Computed values

vdW-DF3-opt1 gives neutral antisite tin on the silicon sublattice (Sn_Si) (site 7 of 7) in Sn8Si7C in P1 (32-atom cell, from the pure elements) (remark: doubtful: it includes the strain energy of another functional's geometry) a formation energy of 0.24 eV. SCAN+rVV10 gives a niobium atom occupying a hafnium lattice site (Nb_Hf) (site 4 of 4) in Hf4TiV2N7 in R3m (8.33% Nb) (remark: doubtful: the cells may differ in a second way, such as a distortion that only some of them made, so their differences needn't come from the stated change) a DOS near EF (about ±0.4 eV) of 0.385 states/eV per atom, a spin polarization ratio near the Fermi energy of 20.67 %, a cell spin magnetic moment of 7.754 μ_B and a largest single-site spin moment (m_max) of 1.829 μ_B. DFT-HSE06 gives a platinum atom occupying a silicon lattice site (Pt_Si) in D88 Zr5Si3 (1 in 12) an energy of substitution of 0.57 eV. HSEsol gives the MgAgBi(110) surface in F-43m (7.0 Å film) a vacuum work function of 4.20 eV.